Computed values

DFT (LDA) gives In2Bi (P6_3/mmc) a volume of 26.9 Å³ per atom. r2SCAN+rVV10 predicts that a Sc2CoCuSn2(0001) slab (P3m1) has a surface energy of 1.55 J/m². fully quasi-harmonic phonons in HSE06 (with r2SCAN's k-mesh correction) predicts that Heusler Fe2TiSi has a mean linear thermal expansion at 300 K in the full quasi-harmonic approximation by HSE06 of 6.2 10⁻⁶/K. DFT-r2SCAN gives Y2TiO5 (Pnma) an electronic permittivity of 5.25, a lowest optical vibration at Γ of 88 cm⁻¹ and a highest vibration at Γ, with the longitudinal shift of 699 cm⁻¹. r2SCAN+rVV10 gives Ac2Cu (Pnma) a volume of 33.7 Å³ per atom. DFT-r2SCAN gives Dy2Mn12P7 (P-6) a density of 6.75 g/cm³, an energy above competing phases of -15 meV/atom and a states at Fermi level of 0.53 per eV per atom. DFT-r2SCAN gives Tm4S3 (R-3m) a phonon-limited resistivity at 300 K along the best direction in r2SCAN of 50.62 μΩ cm. DFT-r2SCAN gives TiV2Mn (Immm) a bulk modulus of 191 GPa. DFT-r2SCAN predicts that W2Si (Fddd) has a formation energy of -0.15 eV per atom. r2SCAN+rVV10 predicts that La2PdGa3 (Fmmm) has a formation energy of -0.82 eV per atom. phonons at Γ and the response to a field (r2SCAN+rVV10) predicts that Pb2Bi2O2S3 (C2/m) has a static permittivity, as AMSET was given it of 54.6 and a polar phonon's effective energy of 33 meV. phonons alone in r2SCAN, at 300 K predicts that LaGa2 (P6/mmm) (spin-orbit: if heavy) has a phonon-limited resistivity at 300 K in r2SCAN, with any correction for spin-orbit coupling of 53.43 μΩ cm and a mean free path of electrons at 300 K in r2SCAN, with any correction for spin-orbit coupling of 3.9 nm. DFT-HSE06 predicts that BaZnPF (P4/nmm) has a calculated least direct gap of 1.23 eV and a calculated band gap with spin-orbit coupling of 1.19 eV. DFT-HSE06 gives Bi3MoO7 (C2) a volume of 14.8 Å³ per atom. PET-OMAD, anharmonic (SCPH), on a structure that the potential relaxed and DFT didn't gives Cu4HfTe4 (I-42m) (temperature: 300) an anharmonicity σ, without zero-point motion, at 300 K by SCPH in a learned potential of 0.27. r2SCAN+rVV10 predicts that CuHg2AlSe4 (I-42m) has a volume of 24.9 Å³ per atom.